DFT results

InGaZnO₄ in a low-density amorphous state at 5.53 g/cm³, Ga atom (bonded to 5 O at 1.86 to 2.07 Å), sample 5, generated by quenching, no defect introduced by HSE06 on r2SCAN geometries (remark: such values missed their lab check; a learned potential made the glass) → quadrupole coupling C_Q of ⁷¹Ga -20.1 MHz